When NbMnAl in P6$_3$/mmc, no. 194 is calculated with r²SCAN (remark: doubtful), the formation energy is -0.27 eV per atom. When SrCuZnGe$_2$ in I$\bar{4}$m2, no. 119 is calculated with optB88-vdW, the mean atomic volume is 19.7 Å³/atom. We ran PET-OMat-S (machine-learned potential) on Cr$_3$IrN in Pm$\bar{3}$m, no. 221 (remark: without LO-TO splitting) and found that its top zone-centre optical mode is 634 1/cm. When Sr4Ni3P in Pmm2 is calculated with r²SCAN, the formation energy is -0.33 eV per atom.